Calculated properties

Crystal & Symmetry & System & Functional & Remark & Total spin moment per cell [μ_B] & Largest single-site spin moment (m$_{max}$) [μ_B] \\
\hline
Te$_4$O$_9$ & R$\bar{3}$ & Sb-on-Te substitution (Sb$_\text{Te}$) (6-fold site), 1/8 substitution & RS-DDH & doubtful & 0.250 & 0.018 \\
MnCa$_2$I$_6$ & - & neutral I-site vacancy (V$_\text{I}$) in a sheet, cell size N$_{atoms}$ = 36 & DFT (PBEsol) & - & 19 & 4.387 \\
ordered In$_{0.2}$Ga$_{0.8}$As$_{0.2}$Sb$_{0.8}$ & Cm & neutral Ga-site vacancy (V$_\text{Ga}$) (site 2 of 4), cell size N$_{atoms}$ = 30 & DFT-LDA & doubtful & 0.000 & 0.000 \\
orthorhombic silicon diselenide & - & Mg-on-Si substitution (Mg$_\text{Si}$), 1/12 substitution & DFT (PBEsol) & doubtful & 0.217 & 0.050 \\
chalcopyrite silver aluminum sulfide & I$\bar{4}$2d & Re-on-Ag substitution (Re$_\text{Ag}$), 1/8 substitution & mBEEF & - & 2 & 1.317 \\
Cd$_2$MgSSe$_2$ & Cm & Bi-on-Se substitution (Bi$_\text{Se}$) (site 4 of 4), 1/12 substitution & TASK & - & 0.988 & 0.341 \\
VNbTa$_2$O$_{10}$ & Amm2 & neutral O-site vacancy (v$_\text{O}$) (site 2 of 6), cell size N$_{atoms}$ = 28 & r2SCAN meta-GGA & - & 2 & 0.778 \\
H$_6$NC$_2$OCl & P2$_1$/m & Si-on-N substitution (Si$_\text{N}$), 1/4 substitution & r2SCAN+D3(BJ) & - & 1 & 0.244 \\
TlAlI4 & P21/c & Te substituting for I (site 1 of 4), 1 in 16 & r2SCAN meta-GGA & - & 1 & 0.416 \\
sulphotsumoite (Bi$_3$Te$_2$S) & - & Nb-on-Bi substitution (Nb$_\text{Bi}$) (next to 3 S), 1/18 substitution & DFT-LDA & doubtful: the moment doesn't fit the electron count, so bands are partly filled on this k-mesh & 1.784 & 0.798 \\
CaN6 & Fddd & Se substituting for N (2-fold site), 1 in 36 & PBEsol+D3(BJ) & - & 1 & 0.270 \\
c-boron nitride & - & C-on-N substitution (C$_\text{N}$), 1/27 substitution & r2SCAN meta-GGA & doubtful: the moment doesn't fit the electron count, so bands are partly filled on this k-mesh & 0.777 & 0.137 \\